First-principles data

At the harmonic transition-state theory on RPBE//rev-vdW-DF2 level, dissociation of adsorbed SiBr3Cl into SiBr2Cl* and Br* on Si-terminated Mo3Si(110) (remark: DFT didn't follow the whole path; the reactant is unbound in this method, so this means little) shows a log₁₀ of the forward rate constant k_f (s⁻¹) at 200 °C of 10.4, a log₁₀ of the forward rate constant k_f (s⁻¹) at 300 °C of 10.7 and a log₁₀ of the forward rate constant k_f (s⁻¹) at 400 °C of 11.0.
According to harmonic transition-state theory on optB88-vdW//rev-vdW-DF2, the splitting of surface-bound SiHF3 into surface-bound SiHF2 and one fluorine adatom on the nickel/silicon-terminated (010) face of NiSi (b the shortest axis, c the longest) (remark: the same calculation in rev-vdW-DF2 missed its lab check on barriers; the saddle has no imaginary mode on a rigid slab) has a log₁₀ of the forward rate constant k_f (s⁻¹) at 200 °C of 9.6, a log₁₀ of the forward rate constant k_f (s⁻¹) at 300 °C of 10.0, a log₁₀ of the forward rate constant k_f (s⁻¹) at 400 °C of 10.4, a base-10 logarithm of the per-site reverse rate constant in s⁻¹ at 300 °C and unit coverages of 5.4 and a log10 of the reactive uptake coefficient per gas-surface collision at T = 300 °C of -2.8.